First-principles data

When tetragonal Co4Rh (I4/m) is calculated with DFT-r2SCAN, the shear modulus is 97 GPa and the E is 252 GPa. When orthorhombic Y12Fe2Ru3Pb (Immm) is calculated with DFT-r2SCAN, the shear modulus is 29 GPa and the E is 76 GPa. We ran DFT-r2SCAN on hexagonal Ti3V2Mo3C8 (P63/mmc) and found that its shear modulus is 209 GPa and its E is 513 GPa. We ran r²SCAN+U on orthorhombic Sr2V2O5 (Pnma) and found that its shear modulus is 60 GPa and its E is 157 GPa. We ran DFT-r2SCAN on rhombohedral LiTi4V3N8 (R-3m) and found that its shear modulus is 195 GPa and its E is 464 GPa. When orthorhombic Ti4NbMoAl2 (Amm2) is calculated with DFT-r2SCAN, the shear modulus is 56.3 GPa and the E is 149 GPa. When VI3 (P42/m) is calculated with r²SCAN+U+rVV10, the shear modulus is 7 GPa and the E is 18 GPa. When orthorhombic Ti5B9C (Amm2) is calculated with DFT-r2SCAN, the shear modulus is 254.4 GPa and the E is 579 GPa.